First-principles data

We ran PET-MAD-S 1.6 (machine-learned potential) on the (100) surface of Pt2SnSi (Pmn21) (3.6 Å film) and found that its surface energy γ is 1.0 J/m².

We ran PET-MAD-S 1.6 (machine-learned potential) on a nanosheet of monoclinic HfZrS₂Te₂ (Pm) (1-layer-thick film) (remark: doubtful: it includes the strain energy of another functional's geometry) and found that its formation enthalpy is -1.4 eV/atom.

We ran r2SCAN on W_Ir in rutile IrO₂ (1 of 8 replaced) and found that its cell length a is 4.544 Å, its lattice parameter c is 3.162 Å, its average nearest-neighbor distance at the 6-coordinate dopant site is 1.944 Å and its relative change in mean atomic volume is 1.158 %.

We ran r2SCAN on Ge substituting for Si (site 2 of 2) in Co4HfZrSi4 (P4/mmm) (12.5% Ge) and found that its cell length a is 3.719 Å, its lattice parameter c is 9.613 Å, its average nearest-neighbor distance at the 5-coordinate dopant site is 2.294 Å and its relative change in mean atomic volume is 0.989 %.

When the (112̄0) surface of 2H-CaGe₂ (t_film = 6.0 Å) is calculated with PBEsol, the surface energy γ is 0.9 J/m².

We ran PBE on the (010) surface of monoclinic CdZn₂SSe₂ (Cm) (t_film = 8.1 Å) and found that its ionisation energy is 5.8 eV.

We ran PBEsol on Ga_Li (site 2 of 2) in hexagonal Li-Ag-Au compound Li₂Ag₃Au₃ (P6̄m2) (16.7% Ga-doped) (remark: doubtful: the k-mesh, or the interpolation on it, may be too coarse) and found that its density of states within about 0.4 eV of the Fermi energy is 0.307 states/eV per atom.

When a (001)-oriented slab of Pt (≈10 Å thick, Pt → Rh substitution at the outermost Pt sites) is calculated with r2SCAN, the density of states within about 0.2 eV of the Fermi energy is 1.952 states/eV per atom.

When the (001) surface of rock-salt ScN (Fm3̄m) (t_film = 6.7 Å) is calculated with r2SCAN, the ionisation energy is 3.6 eV.

When rhombohedral Sn₂CGe (R3m) is calculated with PET-OMat-S (machine-learned potential), the min. optical phonon freq. at Γ (imag. as negative) is 66.80 cm-1.

When W4Se7Te (Cm) is calculated with PBE+D3(BJ), the cell length a is 26.54 Å, the lattice parameter b is 3.308 Å and the lattice parameter c is 5.723 Å.

We ran SCAN on B3 AlP and found that its mean atomic volume is 20 Å^3/atom.